ordered Sc0.125Al0.875N [Cm, monoclinic], Ti interstitial, an ordered alloy | HSE06 (remark: a lower state may be missing; this method missed its lab check on levels) | full width at half maximum of the emission band at 300 K for electron capture at charge +3 0.63 eV
ZB InP, Ba dopant on an In site | DD-RSH-CAM (remark: a charge may not be stable; this method missed its lab check on levels) | full width at half maximum of the emission band at 300 K for electron capture at charge 0 0.33 eV
alpha-Si3N4, Mn interstitial | DD-RSH-CAM (remark: a lower state may be missing; this method missed its lab check on levels) | PL FWHM (300 K, hole capture, initial charge +1) 0.60 eV
α-CaF2, Si dopant on a Ca site | HSE06 | PL FWHM (300 K, hole capture, initial charge -1) 0.91 eV
3C-SiC, Co dopant on a C site | DD-RSH-CAM (remark: a lower state may be missing; this method missed its lab check on levels) | PL FWHM (300 K, hole capture, initial charge +1) 0.46 eV
alpha-Ga2O3 [R-3c], N on O's site | HSE06 (remark: not checked against measurements) | full width at half maximum of the emission band at 300 K for electron capture at charge 0 0.73 eV
B-Nb2O5, Ge dopant on a Nb site | DD-RSH-CAM (remark: this method missed its lab check on levels) | full width at half maximum of the emission band at 300 K for electron capture at charge 0 0.81 eV
yttrium aluminum garnet (Y3Al5O12), Ti dopant on an Al site, on the 16a site with 6 O neighbours at a mean 1.92 Å | HSE06 (remark: this method missed its lab check on levels) | PL FWHM (300 K, hole capture, initial charge 0) 0.75 eV
diamond (C), B interstitial | DD-RSH-CAM (remark: a lower state may be missing; the guest may have taken a host atom's site; this method missed its lab check on levels) | full width at half maximum of the emission band at 300 K for electron capture at charge 0 0.45 eV
h-BN, P dopant on a N site | HSE06 | PL FWHM (300 K, hole capture, initial charge -1) 0.57 eV
tetragonal ZrO2, Nb dopant on a Zr site | HSE06 (remark: this method missed its lab check on levels) | PL FWHM (300 K, hole capture, initial charge 0) 0.73 eV
anatase TiO2 [I4_1/amd, tetragonal], Cr dopant on a Ti site | HSE06 (remark: this method missed its lab check on levels) | full width at half maximum of the emission band at 300 K for electron capture at charge 0 0.73 eV